Ca2NBr (space group R-3m) by r2SCAN+rVV10 -> density 3.60 g/cc, energy of cohesion 4.36 eV/atom